Simulation summary

Q: What does r²SCAN+rVV10 give for ZnCd₂Te₃ (No. 71)?
A: The E_form is -0.32 eV per atom.

Q: What does HSEsol+SOC give for RhLa₃Te₂ (No. 139)?
A: The calculated bandgap is 0.00 eV.

Q: What does DFT (r2SCAN) give for Ni₉MoAs₂ (No. 123)?
A: The mean atomic volume is 11.4 Å³ per atom.

Task: estimate the hybrid DFT (HSE06) result for FeCu7 (I4/mmm) (on the lattice of FePd7).
Answer: net magnetic moment μ 0.45 μB per atom